Simulation summary

| compound | case | theory | remark | result |
|---|---|---|---|---|
| α-Al2O3(0001) following HF adsorption on the bare surface to θ = 2.9 nm⁻² | 1.37 nm² supercell | rev-vdW-DF2//r2SCAN+rVV10 | - | E_vac(modified) − E_vac(unmodified), each relative to the potential deep in the slab 2.12 eV |
| Ge-Ge bond cleavage by F⁻ in the germanium cluster model GeH2(GeH3)-GeH3 in water | reactants plus 3 explicit H2O, etchant conc. 1 M, direct non-adduct route | r2SCAN-D4/SMD//B3LYP-D4 | this method missed its lab check; no saddle was found, so a constrained structure stands in for it | G(TS1) − G(separated reactants) for Ge-F formation and Ge-Ge cleavage at 25 °C 145.5 kJ mol⁻¹ |
| α-quartz SiO2 | C–Mg defect pair (C(Si)–Mg(Si)), charge -2, C1 symmetry, local vibrational mode: the highest of 4, mainly a stretch of O-C | r²SCAN | its lab check passed, but had no case like this | change in harmonic wavenumber when the defect's carbon-12 atom is replaced by carbon-13 -29.3 1/cm; ¹⁶O → ¹⁸O isotope shift of the harmonic frequency for an O atom 1.27 Å from the defect C atom -28.7 1/cm |
| amorphous mixed oxide of indium, gallium and zinc in the atomic proportions 1:1:4 | O atom (bonded to 2 In and 2 Zn; 3.22 Å from the defect) at an O vacancy holding one H (charge -1; as H on metal; the missing O was bonded to 1 Ga and 2 Zn; nearest metals Zn at 1.6 Å, Zn at 1.7 Å, Zn at 2.1 Å, Zn at 2.2 Å and Zn at 3.3 Å) | r²SCAN | not checked against measurements; a learned potential made the glass; it may ionize in a larger cell; metals trap two of the electrons, and in HSE06 such forms are almost never as stable as charge +1; includes a lasting rearrangement of the glass; without the cell's charged background, about 0.2 eV higher per unit of positive charge; with the core hole its sign may differ | O 1s binding energy shift in the initial-state approximation, relative to the O mean in the pristine film -0.13 eV; O 1s binding energy shift without final-state effects, relative to the same atom in the absence of the defect -0.06 eV |